Computed values

compound, space group, system, theory, remark, result
RuRe, P-3m1, "(10-10) surface, 9.5 Å thick film", GGA-PBE, -, surface energy γ 2.90 J/m2
ordered W0.5Mo0.5Al5, P312, "Si_Al (site 2 of 5), on 1 of 30 sublattice sites", GGA-PBE, doubtful: it includes the strain energy of another functional's geometry, substitutional energy 0.55 eV
Ti2HfN3, I4/mmm, "(110) surface, 8.7 Å thick film", GGA-PBEsol, -, "near-Fermi-level density of states (DOS, window half-width ≈ 0.2 eV) 0.468 states/eV per atom"
Ga5P2As3, Cm, "(010) surface, 5.9 Å film", revPBE, -, ionization potential (IP) 5.00 eV